At the r2SCAN meta-GGA level, C₂NbTh (Pnma) shows a surface energy weighted by Wulff facet area fractions of 1.97 J m⁻², a dominant facet family's share of the equilibrium crystal shape (ECS) area of 21 %, a flatness of the crystal's equilibrium form of 1.04, an equilibrium crystal shape (ECS) elongation of 1.02, a Wulff crystal sphericity of 0.96 and a 5 nm particle formation energy of -0.315 eV/atom.
At the r²SCAN+U+rVV10 level, GeMoO₂₄P₆Ti₂ (R3) shows a ρ_calc of 3.18 g cm⁻³.